Calculated properties

[HSE06 ΔSCF on r2SCAN+rVV10 geometries] hydroxylated m-HfO2(-111) with terminal and bridging OH coverages of 2.3 and 2.3 nm⁻², surface Hf atom (bonded to 6 O, and to O of the adsorbate; 1.8 Å below the adsorbate-free surface's top heavy atom) beside intact adsorbed HCOOH, coverage 0.76 per nm² (remark: its lab check passed, but had no case like this; its calibration, in a metal, may not carry over; at best metastable, as a reacted form is lower; less sure for a transition metal in a compound): binding energy Eb of the hafnium 4f7/2 level with respect to the vacuum level of the surface without adsorbates (calibrated to one measured line) = 21.55 eV